r2SCAN meta-GGA run on Ca-Zn-In compound CaZn10In (No. 47) finished: lightness (L*) = 89, CIE a* = 2, b* = -1, chroma (C*_ab) = 2